First-principles data

DD-PBE0 on HSE06 geometries run on β-silicon carbide, substitutional Mn on the Si site, 3C polytype, charge -1, spin 2, about Cs symmetry, nucleus: Si with 4 C at 1.82 to 1.89 Å, 3.11 Å from the atom with the most spin, mean of 2 alike (remark: the isotropic part lacks core polarization) finished: ²⁹Si Fermi contact term = -6.24 MHz, anisotropic HF interaction constant b for ²⁹Si (defined by A∥ = a + 2b) = -0.45 MHz
PBEsol on HSE06 geometries run on diamond cubic Si (Fd-3m), Au on Si's site next to Sb on Si's site, charge +1, spin 1/2, about Cs symmetry, nucleus: Si with 4 Si at 2.34 to 2.36 Å, 3.75 Å from the atom with the most spin (remark: the ground state is unsure; the isotropic part lacks core polarization) finished: ²⁹Si Fermi contact term = -13.1 MHz, anisotropic HF interaction constant b for ²⁹Si (defined by A∥ = a + 2b) = -3.74 MHz